Calculated properties

compound, space group, case, theory, result
monoclinic Pd2Ca3As4(001) surface, #12, 16.1 Å slab, HSE06, calculated bandgap 0.00 eV
cubic W5Nb3, #229, -, r2SCAN, unit-cell parameter a 6.422 Å
NiTi, Pnma, "Nb substituting for Ti, 1 in 16", PBEsol, mean density of states in a window of roughly ±0.4 eV centred on EF 0.989 states/eV per atom
tetragonal ZnTi8(110) surface, #139, 12.2 Å slab, PBEsol, surface energy γ 2.08 J m-2